| compound | symmetry | system | functional | remark | result |
|---|---|---|---|---|---|
| OH-terminated α-cristobalite SiO$_2$(101) (single silanols, 4.9 OH/nm²) | - | inhibitor layer of (dimethylamino)trimethylsilane (bound by SiMe3(NMe2) + H* → SiC3H9* + C2H7N), lateral cell area: 1.63 nm² | ωB97M-V//r²SCAN+rVV10 | r2SCAN+rVV10 missed its lab check on layers' densities and losses | differential reaction energy per molecule between coverages of 0 and 0.6 nm⁻² -1.03 eV; differential reaction energy per molecule between coverages of 0.6 and 1.2 nm⁻² -1.03 eV; differential reaction energy per molecule between coverages of 1.2 and 1.8 nm⁻² -1.00 eV; differential reaction energy per molecule between coverages of 1.8 and 2.5 nm⁻² -1.02 eV; differential reaction energy per molecule between coverages of 2.5 and 3.1 nm⁻² -0.40 eV |
| 4H-carborundum | P6$_3$mc | Ag interstitial, net spin moment: 1 μB for charge 0, 0 μB for charge -1, metastable defect configuration for charge 0 | HISS | one charge is never the lowest (negative U); such values missed their lab check | vertical photoluminescence energy for electron capture at charge 0 0.78 eV; vertical photoionization energy for electron emission from charge state -1 1.73 eV; E$_{em}$ for hole capture at q = -1 (vertical, if radiative) 1.95 eV; vertical optical transition energy for hole ionization at q = 0 2.90 eV |
| amorphous In-Ga oxide (In:Ga = 2:1) | - | In atom (bonded to 5 O at 2.06 to 2.20 Å), defect-free, quenched sample 2 | HSE06 on r²SCAN geometries | such values missed their lab check, which had only other elements; a learned potential made the glass | quadrupole coupling constant C_Q of ¹¹⁵In 186 MHz |
| wurtzite BeO | P63mc | vanadium (V, which isn't a vacancy) on Be's site | DD-RSH-CAM | this method missed its lab check on levels | zero-phonon line for hole capture in charge state 0 6.50 eV; relaxation energy for hole capture in charge state 0 1.37 eV; mean phonon energy ħω for hole capture at q = 0 103 meV; lower bound on the Huang–Rhys factor S for hole capture in charge state 0 13.3; classical barrier for nonradiative hole capture in charge state 0 4.80 eV; vertical emission energy for radiative hole capture by the 0 state 5.13 eV |
| a-Ga$_2$O$_3$ | - | Ga atom (neighbours O at 1.85, 1.88 and 1.93 Å; H at 2.05 Å; nearest metal Ga at 3.09 Å; 1.83 Å from the defect) with the most spin in its sphere at an O vacancy holding one H (charge 0; as H on metal; the missing O was bonded to 3 Ga; nearest metals Ga at 1.8 Å, Ga at 2.2 Å, Ga at 2.2 Å, Ga at 3.0 Å and Ga at 3.2 Å) | HSE06 on r²SCAN geometries | not checked against measurements; a learned potential made the glass; this method's Ga and In couplings were 30 to 70% too small in two measured radicals; the isotropic part lacks core polarization; this form is never the stable one in HSE06 | a$_{iso}$ for ⁶⁹Ga 4112 MHz; ⁶⁹Ga hyperfine tensor principal component with the smallest absolute value 4041 MHz; intermediate-magnitude principal value of the ⁶⁹Ga hyperfine tensor 4045 MHz; principal ⁶⁹Ga HFCC (largest in magnitude) 4250 MHz |
| the reaction CH3CHC* → CH2CHC* + H* on Mo(110) | - | - | rev-vdW-DF2 | - | breaking C-H bond distance at the TS 1.55 Å; ν‡ (magnitude of the imaginary frequency, fixed slab) 935 1/cm; net charge on the adsorbate at the saddle point (Bader partitioning) -1.22 e; ZPE(TS) − ZPE(reactant state) -0.13 eV |
| cubic rocksalt (B1) GaN with zinc and molybdenum substituting 6.25% and 2.08% of the cations, respectively | - | fully relaxed Ga$_{44}$Zn$_3$MoN$_{48}$ supercell, one special quasi-random structure | r²SCAN+rVV10 | - | ECN of N 5.9; mean bond length around N 2.106 Å |
| clean (0001) facet of Ru | - | (1-ethyl-1,4-cyclohexadiene)(ethylbenzene)ruthenium adsorbed on a full inhibitor layer of 3-hexyne (bound by hexyne → C6H9* + ½ H2; 3.2 per nm²), supercell area 1.57 nm², p$_{gas}$ = 10 Pa | transition-state theory on rev-vdW-DF2//r²SCAN+rVV10 | not checked against measurements; with estimated vibrations | log10 of the equilibrium fractional coverage by the intact molecule at 250 °C, ignoring reactions -9.6 |
| MoS$_2$ monolayer on a polar single-layer CuGaP$_2$Se$_6$ substrate | - | (2×2)/(1×1) heterostructure, polar layer lattice-matched by strain, upon switching its polarization from away from to toward MoS$_2$ | HSE06 on r²SCAN+rVV10 geometries | not checked against measurements | ΔVBO (MoS$_2$ VBM − polar-layer VBM) -0.303 eV; change in ΔE$_C$ (E$_C$ of MoS$_2$ minus E$_C$ of the polar layer) -0.338 eV; change in the mean on-site electrostatic potential of MoS$_2$ referenced to that of the polar layer 0.309 V |
| Cd–I pair (neutral atoms, isolated) | - | lowest unrestricted SCF solution located | scalar-relativistic Hartree-Fock | unlike r2SCAN's | net unpaired electron count at an internuclear distance of 0.6 Å 7 |
| gas-phase reaction Ni(dmap)2 + H → Ni(CH$_3$N(CH$_3$)CHCH(CH$_3$)O)(dmap) + H$_2$ | - | dmap: 1-dimethylamino-2-propoxide | ωB97M-V//ωB97X-D3(BJ) | this method missed its lab check on activation energies; spin-contaminated | activation enthalpy ΔH‡ at 298 K for the doublet pathway from isolated reactants 28.4 kJ mol⁻¹ |
| GaAs | F-43m | C on Ga's site at the Ga core of the 30° Shockley partial, Burgers vector 1/6⟨112⟩, line along ⟨110⟩, glide plane (111), core structure: glide set, with its core atoms paired along the line, one defect per 16.0 Å of line | r2SCAN | this method missed its lab check in Si | defect–dislocation binding energy for q = 0, positive for attraction 1.45 eV |
| wurtzite AlN | P63mc | C on N's site next to a vacancy of N, charge 0, atom: Al with 1 C at 1.86 Å and 2 N at 1.87 Å, 1.9 Å from the defect | PBEsol ΔSCF on r²SCAN geometries | such values missed their lab check, which had only other elements | Al 2p XPS chemical shift relative to the defect-free host -0.41 eV |
| the first intermediate in the aqueous cleavage of the Si-O bond of Si(OSiH3)F2-OSiH3 (a cluster model of SiO2) by water (helped by F⁻) | - | 3 further explicit waters, etchant at 1 mol/L, associative path; at this point: adduct | ωB97M-V/SMD//B3LYP-D4 | - | Wiberg bond order between the central Si and the leaving O 0.68; IAO charge on the central Si atom 1.96 e; charge of the departing O atom in the intrinsic atomic orbital basis -1.02 e |
| a-In–Ga–Zn–O with cation ratio In:Ga:Zn = 4:2:3 | - | In atom (bonded to 6 O at 2.15 to 2.25 Å), undefected host, quenched structure no. 3 | r2SCAN | such values missed their lab check, which had only other elements; a learned potential made the glass; the sign means little, as η is near 1 | quadrupole coupling constant C_Q of ¹¹⁵In -85 MHz; quadrupolar asymmetry parameter η$_Q$ 0.98 |
| amorphous InGaZnO$_4$ surface with OH at an areal density of 6.9 nm⁻² | - | surface Ga atom (bonded to 3 O, and to O of the adsorbate; 1.1 Å below the adsorbate-free surface's top heavy atom) beside the adsorbed product of the step O-AlMe(OiPr)* + H2O → O-Al(OH)(OiPr)* + CH4 (earlier: AlMe2(OiPr) monomer binds at O-H and loses Me as CH4), coverage 0.86 × 10¹⁴ cm⁻² | r²SCAN ΔSCF on r²SCAN+rVV10 geometries | its lab check passed, but had no case like this; one small patch, and a learned potential made the glass; the surface is metastable, as it has a lower form; the product may have lower forms | gallium 2p3/2 core-electron binding energy shift (ΔCEBE) from the same level in the substrate 0.83 eV; Ga 2p3/2 XPS shift due to initial-state effects, measured from the substrate's own peak 0.40 eV; Ga 2p3/2 XPS shift due to final-state effects, measured from the substrate's own peak 0.43 eV |
| gas-phase reaction Ti(SiMe3)(NMe2)3 → Ti(NMe2)3 + SiMe3 | - | - | PBE0-D3(BJ) | not checked against measurements | bond-breaking enthalpy at 298 K 221.5 kJ mol⁻¹; reaction entropy ΔS$_r$ (298 K, 1 bar) 192 J/(mol K) |
| amorphous In-Zn oxide (In:Zn = 1:2) | - | O atom (bonded to 3 In at 2.06 to 2.09 Å), defect-free, quenched sample 2 | HSE06 on r²SCAN geometries | such values missed their lab check; a learned potential made the glass | ¹⁷O QCC (C_Q) 5.53 MHz |
| S–Ta pair (neutral atoms, isolated) | - | lowest-lying state found, rV(r)/(Z_1Z_2) in atomic units | scalar-relativistic r²SCAN | not checked against measurements | screening function of the repulsive pair potential at 0.25 Å 0.160; screening function of the repulsive pair potential at 0.3 Å 0.122; screening function of the repulsive pair potential at 0.35 Å 0.0954; screening function of the repulsive pair potential at 0.4 Å 0.0756; screening function of the repulsive pair potential at 0.45 Å 0.0601; screening function of the repulsive pair potential at 0.5 Å 0.0479 |
| niobium diboride (NbB$_2$) | P6/mmm | Ru diffusing interstitially | r2SCAN | not checked against measurements; the ideal crystal is unstable in this method | in-plane migration barrier, (001) plane 3.23 eV; upper limit on the migration energy for diffusion in all three dimensions 3.58 eV; dissolution energy of Ru at the rate-limiting saddle point (reference: bulk ruthenium) 9.78 eV; true interstitial energy above the ground-state configuration on a host lattice site 3.13 eV; E$_m$ for the direct interstitial mechanism, solute never residing on a host site 0.11 eV |
| gaseous SiMe2(OMe)2 | - | name: dimethoxydimethylsilane | binary-encounter-Bethe (BEB) theory on Hartree-Fock orbitals with an ωB97M-V threshold | not checked against measurements | total electron-impact ionization cross section Q$_{ion}$(12 eV) 0.228 Å²; total electron-impact ionization cross section Q$_{ion}$(15 eV) 1.25 Å²; total electron-impact ionization cross section Q$_{ion}$(20 eV) 4.69 Å²; total electron-impact ionization cross section Q$_{ion}$(30 eV) 10.3 Å²; total electron-impact ionization cross section Q$_{ion}$(50 eV) 15.3 Å²; total electron-impact ionization cross section Q$_{ion}$(70 eV) 16.7 Å² |
| O dangling bond on an O with a single Hf neighbor near the interface of amorphous HfO$_2$ on single-layer WSe$_2$ | - | in the amorphous HfO$_2$, 1.3 Å away from interface 1 | r²SCAN+rVV10 | one site in one model; one charge is only metastable; the same calculation in HSE06 missed its lab check | CTL (+1/-1) referenced to the VBM of single-layer WSe$_2$ -0.13 eV; CTL (0/-1) referenced to the VBM of single-layer WSe$_2$ -0.38 eV |
| short-circuited W(001)/Hf$_{0.5}$Zr$_{0.5}$O$_2$(001)/W(001) capacitor with the film in the ferroelectric Pca2_1 phase | - | 8 cation layers, ordered cation arrangement, mismatch taken up by straining the bcc W, abrupt interfaces, no domain walls, P = 0 taken at cubic fluorite | TASK on r²SCAN+rVV10 geometries | the same calculation in HSE06 missed its lab check; the electrode is strained by up to 5.2% | Φ$_n$ (P pointing away from the interface) 1.72 eV; Φ$_n$ (P pointing toward the interface) 1.96 eV; p-type Schottky barrier with polarisation pointing away from the interface 3.62 eV; hole injection barrier at the electrode to which the polarization points 3.38 eV |
| hafnium zirconate (HfZrO$_4$) | Pc | W on the Hf site, polar orthorhombic phase, Hf and Zr in alternate (001) planes, charge +2, atom: O with 1 W at 1.84 Å, 1 Hf at 2.32 Å and 1 Zr at 2.39 Å, 1.8 Å from the defect | HSE06 ΔSCF on r²SCAN geometries | such values missed their lab check | oxygen 1s core-electron binding energy minus its value at the same site in the defect-free lattice 1.33 eV; O 1s core-level binding energy shift relative to the average over O sites in the perfect crystal 1.09 eV |
| N vacancy with added O near the interface of Al2O3 on GaN(0001) | - | d = 1.5 Å into GaN, interface 1: Ga-polar GaN(0001)/Al$_2$O$_3$ | HISS | one site in one model; the defect moves or rebonds away from this site; includes a wider rearrangement of the stack; not checked against measurements | binding energy of O relative to a free O atom (positive if bound), charge state +1 before and after binding 6.87 eV; E$_{bind}$(O) (relative to the isolated atom, ε$_F$ at the VBM of GaN, positive if exothermic) 3.05 eV; BE w.r.t. free O atom (positive = bound, midgap E$_F$ in GaN) 6.87 eV |
| gas-phase ion-pair formation e⁻ + HfCpF → HfCp⁺ + F⁻ + e⁻ | - | - | B2GP-PLYP-D3(BJ)//ωB97X-D3(BJ) | not checked against measurements; a ground state's spin is unsure | thermochemical threshold E$_{th}$(0 K) 9.53 eV |
| aqueous half-reaction [Co(OH)3(H2O)3] + H⁺ + e⁻ ⇌ [Co(OH)2(H2O)4] | - | - | LC-ωPBE-D3(BJ)/SMD//B3LYP-D4 with no outer waters | the same calculation in ωB97M-V/SMD missed its lab check; the method's mean absolute error on like measurements is 0.44 V | standard reduction potential vs. SHE 1.51 V |
| Ce-substituted Pca2₁ Hf$_{0.5}$Zr$_{0.5}$O$_2$, 12.5% of cation sites | - | zero external stress, single Hf$_{14}$Zr$_{14}$Ce$_4$O$_{64}$ SQS cell, concerted ferroelectric switching via tetragonal geometry | r²SCAN+rVV10 | - | mean anion–cation relative displacement 0.537 Å; effective charge of an anion over its travel -1.94 e |
| zinc-blende SiGe | - | Ge-site vacancy, an ordered alloy, charge -1, spin 1/2, about Cs symmetry, nucleus: Ge with 4 Si at 2.40 to 2.47 Å, 5.62 Å from the atom with the most spin | PBEsol on HSE06 geometries | a lower, rearranged state exists; the state is in doubt; the ground state is unsure | integrated spin magnetization in the atom's Voronoi volume 0.050 electrons |
| reaction of Ti(OH)$_3$-NH$_2$ (a model cluster for the oxidized titanium nitride surface) with H$_2$O$_2$ in water that breaks the Ti–N bond without O–O cleavage | - | 3 extra explicit H2O, [etchant] = 1 M, incoming ligand coordinates to the metal first | LC-ωPBE-D3(BJ)/SMD//B3LYP-D4 | this method missed its lab check; includes the metal's uptake of water; the metal may hold too few waters | ΔG$_{RC}$ relative to isolated reactants (T = 25 °C) -7.4 kJ mol⁻¹; G$_{rel}$ of the 1st TS (forming Ti–O bond, 25 °C, zero at separated reactants) 2.8 kJ mol⁻¹; relative Gibbs energy of intermediate 1 (bond intact, new group other than H2O on the metal center, 25 °C, separated reactants = 0) -4.7 kJ mol⁻¹; ΔG(separated reactants → TS2) at 25 °C (H transfer) 40.4 kJ mol⁻¹; relative Gibbs energy ΔG of INT2 (bond uncleaved, incoming non-water group bound to the metal, 25 °C, separated reactants as zero) -7.5 kJ mol⁻¹; G(TS3) − ΣG(isolated reactants) for Ti–O bond making with H transfer at 25 °C -7.8 kJ mol⁻¹ |
| the reaction W(C6H6)2* → W(C6H6)* + C6H6* on Si-terminated tetragonal WSi2(112) | - | - | harmonic transition-state theory on r²SCAN+rVV10//rev-vdW-DF2 | the same calculation in rev-vdW-DF2 missed its lab check on barriers; the path may rise further; the barrier may be far too high, as the path may not begin at the reactant's lowest pose; only an estimate, as no saddle converged | log10 of the forward rate constant in s⁻¹ at 200 °C -8.1; log10 of the forward rate constant in s⁻¹ at 300 °C -4.3; log10 of the forward rate constant in s⁻¹ at 400 °C -1.6; log10 k$_b$ (s⁻¹ per site, unit coverages) at 300 °C -37.4; log10 of the fraction of gas-phase collisions with the surface that lead to reaction at 300 °C -10.0 |
| vacant O site near the boundary between non-crystalline SiO$_2$ and non-crystalline InGaZnO$_4$ (model 2) | - | in the amorphous SiO$_2$, 1.8 Å away from interface 2 | r2SCAN | one site in one model; shallow levels aren't counted | stable charge state across the a-InGaZnO$_4$ band gap 2 e |